Simulation summary

Q: What does r²SCAN give for Sr2Rh4Sb3As (P-4m2)?
A: The mean Bader basin volume (Sr) is 18.4 Å³, the mean Bader basin volume (Rh) is 21.5 Å³, the mean Bader basin volume (Sb) is 23.6 Å³ and the mean Bader basin volume (As) is 20.4 Å³.

Q: What does r²SCAN+rVV10 give for Li2BaGeTeSe3 (Cm)?
A: The mean Bader basin volume (Li) is 4.3 Å³, the mean Bader basin volume (Ba) is 27.6 Å³, the mean Bader basin volume (Ge) is 15.9 Å³, the mean Bader basin volume (Te) is 47.0 Å³ and the mean Bader basin volume (Se) is 38.8 Å³.

Q: What does r²SCAN give for Mg4Ag (I4/m)?
A: The mean Bader basin volume (Mg) is 14.9 Å³ and the mean Bader basin volume (Ag) is 43.4 Å³.

Task: estimate the r²SCAN result for LaAuSi3 (P2/m).
Answer: mean Bader basin volume (La) 21.2 Å³, mean Bader basin volume (Au) 24.0 Å³ and mean Bader basin volume (Si) 18.5 Å³

Q: What does r²SCAN give for VMnCo4Si2 (R-3m)?
A: The mean Bader basin volume (V) is 8.9 Å³, the mean Bader basin volume (Mn) is 9.6 Å³, the mean Bader basin volume (Co) is 11.4 Å³ and the mean Bader basin volume (Si) is 12.2 Å³.

Task: estimate the r²SCAN result for La3Al2Sn3 (Cmcm).
Answer: mean Bader basin volume (La) 25.7 Å³, mean Bader basin volume (Al) 18.6 Å³ and mean Bader basin volume (Sn) 35.6 Å³

Q: What does r²SCAN give for Sc2Ag4In (R-3m)?
A: The mean Bader basin volume (Sc) is 11.9 Å³, the mean Bader basin volume (Ag) is 21.1 Å³ and the mean Bader basin volume (In) is 26.5 Å³.

Q: What does r²SCAN+rVV10 give for NaCaScBr6 (P-31c)?
A: The mean Bader basin volume (Na) is 9.9 Å³, the mean Bader basin volume (Ca) is 13.6 Å³, the mean Bader basin volume (Sc) is 10.3 Å³ and the mean Bader basin volume (Br) is 39.5 Å³.

Q: What does r²SCAN give for MgV2Rh3Sb3 (Cc)?
A: The mean Bader basin volume (Mg) is 5.8 Å³, the mean Bader basin volume (V) is 11.6 Å³, the mean Bader basin volume (Rh) is 21.6 Å³ and the mean Bader basin volume (Sb) is 24.6 Å³.

Q: What does r²SCAN give for HfTiN (Cmmm)?
A: The mean Bader basin volume (Hf) is 17.5 Å³, the mean Bader basin volume (Ti) is 12.0 Å³ and the mean Bader basin volume (N) is 11.9 Å³.

Q: What does r²SCAN+rVV10 give for C12H8Br2FeN4 (Pnnm)?
A: The mean Bader basin volume (Fe) is 10.7 Å³, the mean Bader basin volume (C) is 10.7 Å³, the mean Bader basin volume (N) is 18.7 Å³, the mean Bader basin volume (H) is 5.9 Å³ and the mean Bader basin volume (Br) is 33.3 Å³.

Task: estimate the r²SCAN result for Ag5Al4 (C2/m).
Answer: mean Bader basin volume (Ag) 19.6 Å³ and mean Bader basin volume (Al) 12.4 Å³

Task: estimate the r²SCAN result for Na3MnSb2Se6 (C2/m).
Answer: mean Bader basin volume (Na) 9.8 Å³, mean Bader basin volume (Mn) 12.7 Å³, mean Bader basin volume (Sb) 20.9 Å³ and mean Bader basin volume (Se) 34.7 Å³

Q: What does r²SCAN give for ZnGaON (Pmc2_1)?
A: The mean Bader basin volume (Zn) is 10.7 Å³, the mean Bader basin volume (Ga) is 9.1 Å³, the mean Bader basin volume (O) is 12.8 Å³ and the mean Bader basin volume (N) is 13.9 Å³.

Q: What does r²SCAN give for Ag2Au2Zn7 (C2/m)?
A: The mean Bader basin volume (Ag) is 17.3 Å³, the mean Bader basin volume (Au) is 20.8 Å³ and the mean Bader basin volume (Zn) is 12.9 Å³.

Task: estimate the r²SCAN+rVV10 result for K2UTe2Se (C2/m).
Answer: mean Bader basin volume (K) 22.1 Å³, mean Bader basin volume (U) 22.7 Å³, mean Bader basin volume (Te) 50.4 Å³ and mean Bader basin volume (Se) 40.9 Å³